Task: estimate the DFT (r2SCAN) result for Ag<sub>5</sub>Zn<sub>3</sub> (P2/m).
Answer: average Zn-site bond length (first coordination sphere) 2.772 Å